{"compound": "SnGaPbH", "space_group": "P3m1", "method": "DFT (PBEsol)", "mean Fermi velocity [10⁵ m/s]": 5.869}